* a-In-Zn-O (cation ratio In:Zn = 1:2), O atom (bonded to 1 In and 3 Zn; 2.26 Å from the defect) at an O vacancy (charge +2; the missing O was bonded to 2 In and 2 Zn; nearest metals In at 2.4 Å, Zn at 2.5 Å, Zn at 2.7 Å, In at 2.8 Å and Zn at 2.9 Å): LAK on r2SCAN geometries (remark: such values missed their lab check; a learned potential made the glass; includes a lasting rearrangement of the glass) C_Q(¹⁷O) -1.62 MHz
* a-In-Ga-O (cation ratio In:Ga = 1:2), O atom (bonded to 2 In and 1 Ga; 2.47 Å from the defect) at an O vacancy (charge +2; the missing O was bonded to 2 In and 1 Ga; nearest metals In at 2.2 Å, In at 2.3 Å, Ga at 2.8 Å, Ga at 3.3 Å and Ga at 3.5 Å): HSE06 on r2SCAN geometries (remark: such values missed their lab check; a learned potential made the glass; includes a lasting rearrangement of the glass) C_Q(¹⁷O) 6.78 MHz
* a-Ga-Zn-O (cation ratio Ga:Zn = 2:1), O atom (bonded to 2 Ga and 1 Zn; 3.21 Å from the defect) at an O vacancy holding two H (charge 0; as two H on metals; the missing O was bonded to 2 Ga and 2 Zn; nearest metals Ga at 2.2 Å, Ga at 2.4 Å, Zn at 2.5 Å, Zn at 2.6 Å and Ga at 3.6 Å): HSE06 on r2SCAN geometries (remark: such values missed their lab check; a learned potential made the glass) C_Q(¹⁷O) 5.31 MHz
* amorphous multicomponent oxide with In, Ga and Zn cations in a mole ratio of 4:1:1, O atom (bonded to 3 In; 3.10 Å from the defect) at an O vacancy holding one H (charge +1; as H on metal; the missing O was bonded to 4 In; nearest metals In at 2.1 Å, In at 2.3 Å, In at 2.5 Å, In at 2.6 Å and Ga at 3.3 Å): r²SCAN (remark: such values missed their lab check; a learned potential made the glass) C_Q(¹⁷O) 6.10 MHz, ηQ 0.21
* a-In-Zn-O (cation ratio In:Zn = 2:1), O atom (bonded to 3 In and 1 Zn at 1.94 to 2.35 Å) (the lower in coupling of 2 such), quenched sample no. 3, free of defects: HSE06 on r2SCAN geometries (remark: such values missed their lab check; a learned potential made the glass) C_Q(¹⁷O) 0.57 MHz
* a-Ga-Zn-O (cation ratio Ga:Zn = 1:1), O atom (bonded to 3 Ga; to 2 Ga and 1 Zn without the defect; 3.98 Å from the defect) at an O vacancy (charge +2; the missing O was bonded to 2 Ga and 1 Zn; nearest metals Zn at 1.6 Å, Ga at 2.2 Å, Ga at 2.6 Å, Zn at 3.2 Å and Ga at 3.3 Å): r²SCAN (remark: such values missed their lab check; a learned potential made the glass; includes a lasting rearrangement of the glass) C_Q(¹⁷O) 4.80 MHz, ηQ 0.17
* a-In-Zn-O (cation ratio In:Zn = 1:1), O atom (bonded to 3 In and 1 Zn; 3.26 Å from the defect) at interstitial H (charge +1; as a hydroxyl; nearest metals Zn at 2.2 Å, In at 2.6 Å, In at 2.7 Å, In at 2.7 Å and In at 2.9 Å): r²SCAN (remark: such values missed their lab check; a learned potential made the glass) C_Q(¹⁷O) -1.96 MHz, ηQ 0.87
* amorphous In-Ga-Zn oxide (In:Ga:Zn = 2:1:2), O atom (bonded to 2 In and 1 Zn; 3.36 Å from the defect) at interstitial H (charge +1; as a hydroxyl; nearest metals In at 2.6 Å, In at 2.7 Å, Ga at 2.7 Å, In at 2.8 Å and In at 3.0 Å): r²SCAN (remark: such values missed their lab check; a learned potential made the glass) C_Q(¹⁷O) 5.01 MHz, ηQ 0.11
* amorphous In-Ga-Zn oxide (In:Ga:Zn = 2:3:1), O atom (bonded to 4 In; 3.95 Å from the defect) at interstitial H (charge -1; as a hydroxyl; nearest metals Ga at 2.3 Å, Zn at 2.5 Å, In at 2.6 Å, Ga at 3.1 Å and In at 3.1 Å): HSE06 on r2SCAN geometries (remark: such values missed their lab check; a learned potential made the glass; metals trap two of the electrons, and in HSE06 such forms are almost never as stable as charge +1; includes a lasting rearrangement of the glass; the sign means little, as η is near 1) C_Q(¹⁷O) 3.52 MHz
* amorphous In2O3, O atom (bonded to 4 In; 2.48 Å from the defect) at an O vacancy (charge +2; the missing O was bonded to 4 In; nearest metals In at 2.1 Å, In at 2.1 Å, In at 2.6 Å, In at 3.0 Å and In at 3.5 Å): r²SCAN (remark: such values missed their lab check; a learned potential made the glass) C_Q(¹⁷O) 3.86 MHz, ηQ 0.22
* amorphous Ga-Zn oxide (Ga:Zn = 5:1), O atom (bonded to 3 Ga; 2.80 Å from the defect) at an O vacancy holding two H (charge 0; as two H on metals; the missing O was bonded to 3 Ga; nearest metals Ga at 1.8 Å, Ga at 2.1 Å, Ga at 2.2 Å, Ga at 3.1 Å and Zn at 3.4 Å): HSE06 on r2SCAN geometries (remark: such values missed their lab check; a learned potential made the glass) C_Q(¹⁷O) 4.93 MHz
* amorphous Ga2O3, O atom (bonded to 3 Ga; 2.32 Å from the defect) at an O vacancy holding one H (charge -1; as H on metal; the missing O was bonded to 3 Ga; nearest metals Ga at 1.7 Å, Ga at 1.7 Å, Ga at 2.0 Å, Ga at 3.3 Å and Ga at 3.3 Å): HSE06 on r2SCAN geometries (remark: such values missed their lab check; a learned potential made the glass; metals trap two of the electrons) C_Q(¹⁷O) 6.63 MHz
* amorphous multicomponent oxide with In, Ga and Zn cations in a mole ratio of 2:1:1, O atom (bonded to 1 In and 2 Ga at 1.81 to 2.20 Å), quenched sample no. 8, free of defects: r²SCAN (remark: such values missed their lab check; a learned potential made the glass) C_Q(¹⁷O) -4.62 MHz, ηQ 0.41
* InGaZnO4 (amorphous), O atom (bonded to 1 In, 1 Ga and 1 Zn; 3.64 Å from the defect) at an O vacancy holding one H (charge -1; as H on metal; the missing O was bonded to 2 Ga and 1 Zn; nearest metals Ga at 1.4 Å, Zn at 1.9 Å, Ga at 2.3 Å, Ga at 3.0 Å and Zn at 3.4 Å): LAK on r2SCAN geometries (remark: such values missed their lab check; a learned potential made the glass; it may ionize in a larger cell; metals trap two of the electrons, and in HSE06 such forms are almost never as stable as charge +1) C_Q(¹⁷O) 3.23 MHz
* amorphous multicomponent oxide with In, Ga and Zn cations in a mole ratio of 3:2:1, O atom (bonded to 3 In; to 4 In without the defect; 3.88 Å from the defect) at interstitial H (charge -1; as a hydroxyl; nearest metals In at 2.6 Å, Ga at 2.6 Å, In at 2.6 Å, In at 2.6 Å and Ga at 2.9 Å): LAK on r2SCAN geometries (remark: such values missed their lab check; a learned potential made the glass; it may ionize in a larger cell; metals trap two of the electrons, and in HSE06 such forms are almost never as stable as charge +1) C_Q(¹⁷O) 3.38 MHz
* a-In-Zn-O (cation ratio In:Zn = 1:3), O atom (bonded to 1 In and 3 Zn; 3.71 Å from the defect) at an O vacancy with one H 2.1 Å away (charge -1; as H on metal; the missing O was bonded to 2 In and 2 Zn; the metals nearest to the vacant site are Zn at 1.7 Å, In at 2.0 Å, Zn at 2.3 Å, In at 2.6 Å and Zn at 2.6 Å): HSE06 on r2SCAN geometries (remark: such values missed their lab check; a learned potential made the glass; it may ionize in a larger cell; metals trap two of the electrons, and in HSE06 such forms are almost never as stable as charge +1) C_Q(¹⁷O) -2.96 MHz
* a-In-Zn-O (cation ratio In:Zn = 1:5), O atom (bonded to 1 In and 3 Zn; 3.92 Å from the defect) at an O vacancy (charge 0; the missing O was bonded to 1 In and 3 Zn; nearest metals Zn at 1.7 Å, Zn at 1.9 Å, Zn at 2.0 Å, In at 2.6 Å and Zn at 3.1 Å): LAK on r2SCAN geometries (remark: such values missed their lab check; a learned potential made the glass; it may ionize in a larger cell) C_Q(¹⁷O) -2.01 MHz
* a-In-Ga-O (cation ratio In:Ga = 1:1), O atom (bonded to 3 In and 1 Ga; 3.07 Å from the defect) at an O vacancy (charge +2; the missing O was bonded to 3 In and 1 Ga; nearest metals In at 2.0 Å, In at 2.1 Å, Ga at 2.3 Å, In at 2.5 Å and Ga at 3.3 Å): HSE06 on r2SCAN geometries (remark: such values missed their lab check; a learned potential made the glass) C_Q(¹⁷O) -2.74 MHz
* a-In-Ga-O (cation ratio In:Ga = 3:1), O atom (bonded to 4 In; 2.27 Å from the defect) at an O vacancy (charge +2; the missing O was bonded to 3 In and 1 Ga; nearest metals In at 1.9 Å, In at 2.2 Å, Ga at 2.4 Å, In at 2.6 Å and In at 3.3 Å): LAK on r2SCAN geometries (remark: such values missed their lab check; a learned potential made the glass) C_Q(¹⁷O) 4.21 MHz
* amorphous multicomponent oxide with In, Ga and Zn cations in a mole ratio of 1:4:1, O atom (bonded to 2 Ga and 1 Zn; 3.43 Å from the defect) at an O vacancy (charge +2; the missing O was bonded to 2 Ga and 2 Zn; nearest metals Ga at 2.0 Å, Zn at 2.4 Å, Ga at 2.8 Å, Zn at 2.9 Å and Zn at 3.3 Å): LAK on r2SCAN geometries (remark: such values missed their lab check; a learned potential made the glass) C_Q(¹⁷O) 3.04 MHz
* a-Ga-Zn-O (cation ratio Ga:Zn = 1:2), O atom (bonded to 1 Ga and 3 Zn; 3.86 Å from the defect) at an O vacancy (charge 0; the missing O was bonded to 1 Ga and 3 Zn; nearest metals Zn at 1.4 Å, Zn at 1.8 Å, Zn at 1.8 Å, Ga at 3.2 Å and Zn at 3.2 Å): HSE06 on r2SCAN geometries (remark: such values missed their lab check; a learned potential made the glass; includes a lasting rearrangement of the glass) C_Q(¹⁷O) 1.32 MHz
* amorphous In-Ga-Zn oxide (In:Ga:Zn = 3:1:1), O atom (bonded to 3 In and 1 Ga at 1.98 to 2.27 Å), defect-free, quenched sample 7: HSE06 on r2SCAN geometries (remark: such values missed their lab check; a learned potential made the glass) C_Q(¹⁷O) 2.88 MHz
* amorphous multicomponent oxide with In, Ga and Zn cations in a mole ratio of 2:2:1, O atom (of a hydroxyl; neighbours In at 2.17 Å (which has 5 O), In at 2.28 Å (6 O); H at 0.970 Å; 0.97 Å from the defect) at interstitial H (charge -1; as a hydroxyl; nearest metals In at 2.6 Å, Ga at 2.7 Å, In at 2.8 Å, Ga at 2.8 Å and In at 2.8 Å): r²SCAN (remark: such values missed their lab check; a learned potential made the glass; metals trap two of the electrons, and in HSE06 such forms are almost never as stable as charge +1; includes a lasting rearrangement of the glass; the sign means little, as η is near 1) C_Q(¹⁷O) -6.60 MHz, ηQ 0.90
* amorphous In-Ga-Zn oxide (In:Ga:Zn = 1:2:1), O atom (bonded to 1 In and 2 Ga; 3.06 Å from the defect) at interstitial H (charge -1; as H on metal; nearest metals Ga at 1.5 Å, Ga at 2.6 Å, Ga at 2.8 Å, Ga at 3.4 Å and Zn at 3.4 Å): LAK on r2SCAN geometries (remark: such values missed their lab check; a learned potential made the glass; usually not the lowest form at this charge; includes a lasting rearrangement of the glass) C_Q(¹⁷O) 4.70 MHz
* a-Ga-Zn-O (cation ratio Ga:Zn = 1:5), O atom (bonded to 4 Zn; 3.81 Å from the defect) at an O vacancy (charge +2; the missing O was bonded to 1 Ga and 3 Zn; nearest metals Zn at 1.8 Å, Zn at 2.1 Å, Zn at 2.3 Å, Ga at 2.5 Å and Zn at 3.2 Å): LAK on r2SCAN geometries (remark: such values missed their lab check; a learned potential made the glass) C_Q(¹⁷O) 3.04 MHz
* a-In-Ga-O (cation ratio In:Ga = 1:5), O atom (bonded to 3 Ga; 2.76 Å from the defect) at an O vacancy holding one H (charge +1; as H on metal; the missing O was bonded to 4 Ga; nearest metals Ga at 1.9 Å, Ga at 2.1 Å, Ga at 2.5 Å, Ga at 2.7 Å and Ga at 3.0 Å): r²SCAN (remark: such values missed their lab check; a learned potential made the glass; the structure isn't a minimum in HSE06; includes a lasting rearrangement of the glass) C_Q(¹⁷O) 6.84 MHz, ηQ 0.25
* a-In-Ga-O (cation ratio In:Ga = 2:1), O atom (bonded to 2 In and 1 Ga; 3.42 Å from the defect) at interstitial H (charge -1; as a hydroxyl; nearest metals In at 2.6 Å, In at 2.6 Å, In at 2.8 Å, In at 2.9 Å and In at 3.3 Å): r²SCAN (remark: such values missed their lab check; a learned potential made the glass; metals trap two of the electrons, and in HSE06 such forms are almost never as stable as charge +1) C_Q(¹⁷O) 5.86 MHz, ηQ 0.26
* amorphous multicomponent oxide with In, Ga and Zn cations in a mole ratio of 2:1:3, O atom (bonded to 1 In, 1 Ga and 2 Zn; 3.19 Å from the defect) at an O vacancy holding one H (charge -1; as H on metal; the missing O was bonded to 1 In and 3 Zn; nearest metals Zn at 2.0 Å, Zn at 2.2 Å, In at 2.2 Å, Zn at 2.4 Å and Zn at 3.2 Å): LAK on r2SCAN geometries (remark: such values missed their lab check; a learned potential made the glass; it may ionize in a larger cell; metals trap two of the electrons, and in HSE06 such forms are almost never as stable as charge +1) C_Q(¹⁷O) 4.24 MHz
* amorphous In-Ga-Zn oxide (In:Ga:Zn = 5:1:6), O atom (bonded to 1 In and 2 Zn; 2.90 Å from the defect) at an O vacancy with one H 2.4 Å away (charge -1; as H on metal; the missing O was bonded to 1 In and 2 Zn; the metals nearest to the vacant site are Zn at 1.5 Å, Zn at 1.6 Å, In at 2.4 Å, Zn at 2.8 Å and Zn at 2.9 Å): r²SCAN (remark: such values missed their lab check; a learned potential made the glass; it may ionize in a larger cell; metals trap two of the electrons, and in HSE06 such forms are almost never as stable as charge +1) C_Q(¹⁷O) 3.96 MHz, ηQ 0.46